Simulation summary

When Se at the Te position (Se_Te) (site 5 of 5) in La2Te5 (No. 11) (1 out of 20) is calculated with r2SCAN+D4 (remark: doubtful: it includes the strain energy of another functional's geometry), the substitution energy is 0.14 eV.
We ran vdW-DF3-opt2 on Sb substituting for As in Rb2SrCaAs2 (P-4m2) (1 in 8) and found that its substitution energy is 0.14 eV.
When Ge at the Ta position (Ge_Ta) in TaVO5 (No. 62) (1 out of 4) is calculated with r2SCAN+rVV10, the substitution energy is 7.26 eV.
We ran HSE06 hybrid DFT on a substitutional Au atom (Au_Ge) in hexagonal-diamond Ge (1 out of 48) and found that its substitution energy is 1.60 eV.